DFT results

FeSi [P21/c] / r²SCAN / formation energy -0.23 eV per atom [measured: FeSi (P213): formation enthalpy -80.3 kJ/mol (298 K)]